| compound | symmetry | theory | average Bader charge of Sr [e] | average Bader charge of Pd [e] | average Bader charge of Ag [e] | average Bader charge of Zn [e] |
|---|---|---|---|---|---|---|
| Sr2Pd3AgZn4 | P-4m2 | DFT (r2SCAN) | 1.42 | -0.92 | -0.44 | 0.09 |